Simulation summary

formula  system  functional  remark  QCC C_Q for Zn-67 [MHz]
non-crystalline InGaZnO₄ formed by cooling at 3 kelvin per picosecond  Zn atom (bonded to 4 O at 1.90 to 2.08 Å), undefected host, quenched structure no. 5  HSE06 on r2SCAN geometries  such values missed their lab check; a learned potential made the glass  -20.3